DFT results

Crystal	Symmetry	System	Method	Remark	Result	experiment
BiIn2SbTe6	Pm, #6	-	r2SCAN+D3(BJ)	without LO-TO splitting	top optical phonon 163 cm-1	-
ordered In0.5Ga0.5S0.5Te0.25Se0.25	Pm, #6	-	PET-MAD-S 1.6 (machine-learned potential)	doubtful: it relaxed to a cell whose proportions differ from the given one's by over 8%	energy of formation -0.57 eV/atom	-
Na2TlAsSe4	I-42m, #121	-	DFT-PBEsol	-	mean electron mass 0.87 m_e	-
B4P3N	Imm2, #44	+3% equibiaxial strain in (010)	r2SCAN+rVV10	-	lattice constant a 6.273 Å; lattice constant b 7.389 Å; lattice constant c 5.392 Å; density 1.996 g/cm³; mean distance to the nearest neighbour 1.681 Å; shortest distance from B to its first shell of neighbours 1.503 Å	-
La2Rh2Ag	P2/m, #10	+1.2% equibiaxial strain in (001)	DFT-PBEsol	doubtful: it relaxed to a cell whose proportions differ from the given one's by over 8%	density of states within about 0.2 eV of the Fermi level 0.677 states/eV per atom; energy relative to the unstrained cell 2.887 meV/atom; mean in-plane stress, positive in tension 1.594 GPa	-
HfZrNiS4	Cm, #8	+2% equibiaxial strain in (001)	DFT (r2SCAN)	-	volume 19.7 Å³/atom	-
ordered In0.2Ga0.6Al0.2N	R3m, #160	-1.6% equibiaxial strain in (0001)	PET-OMat-S (machine-learned potential)	-	energy relative to the unstrained cell 7.359 meV/atom; mean in-plane stress, positive in tension -6.120 GPa	-
ordered Cs0.5Rb0.5O	Imm2, #44	-	mBJ	-	calculated band gap 4.29 eV	-
Ga4PBiSb2	Pmm2, #25	-	revTPSS	-	density of states within about 0.2 eV of the Fermi level 0.033 states/eV per atom	-
CsRb2InBr2Cl2	P2/m, #10	-	DFT (r2SCAN)	-	highest zone-centre vibration of the computed cell 126.1 cm⁻¹	-
Ti3Ir2Pt	P4/mmm, #123	+1.2% equibiaxial strain in (001)	HISS+SOC	-	calculated band gap 0.00 eV	-
Mg6Te5S	Pm, #6	-	vdW-DF-cx	-	mean electron mass 0.22 m_e	-
In2Al4N3Sb3	P3m1, #156	-	DFT (r2SCAN)	without LO-TO splitting	top optical phonon 697 cm-1	-
1T-stannic selenide	-	at 2 GPa	HSE06+D3(BJ)	-	calculated smallest direct gap 1.779 eV	SnSe2 (CdI2 type (C6), P-3m1) at ambient pressure: smallest direct gap = 1.62 eV (direct transition, optical absorption)
ordered YAl0.75Ga0.25O3	P-1, #2	-	MACE-MPA-0+D3(BJ) (machine-learned potential)	-	bulk modulus 193 GPa	-
CdSiP2 (cadmium silicon diphosphide)	I-42d, #122	-	DD-PBE0+SOC	-	calculated band gap 1.89 eV	band gap = 2.2 eV (chalcopyrite, 298 K)
Ba2HgAuAs2	P-6m2, #187	-	r2SCAN+SOC	-	density of states within about 0.2 eV of the Fermi level 0.674 states/eV per atom	-
Ba3Bi2O5Se	P4/mmm, #123	-	DFT-PBEsol	-	lowest optical phonon at the zone centre (negative if imaginary) -61.59 cm⁻¹	-
Au4AgIn	C2/m, #12	[001] axis strained uniaxially by -0.8%	hybrid DFT (HSE06)	without LO-TO splitting	top optical phonon 152 cm-1	-
NaAgSe	Cmme	-	DFT (r2SCAN)	doubtful: it relaxed to a cell whose proportions differ from the given one's by over 8%	hole mass (harmonic mean over directions) 1.101 m_e; shear modulus (Hill average) 5.79 GPa; Young's modulus (Hill average) 16.19 GPa; Poisson's ratio (Hill average) 0.398; longitudinal speed of sound in a polycrystal 2.826 km/s	-
Zr2Co2FeNi	C2/m, #12	using the Zr2Co2NiPd cell parameters	DFT-PBEsol	-	density of states within about 0.2 eV of the Fermi level 0.980 states/eV per atom; spin polarisation near the Fermi level -26.36 %; largest spin moment on one atom 1.717 μB	-
ordered ScP0.25Sb0.75	Cmmm, #65	-	PET-OMat-S (machine-learned potential)	without LO-TO splitting	top optical phonon 264 cm-1	-
Ba2Lu2O5	P4/mmm	at 8 GPa	PBEsol+D3(BJ)	-	volume 15.5 Å³/atom	-
YBiO4	C2/c, #15	-	mBEEF	-	mean electron mass 0.38 m_e	-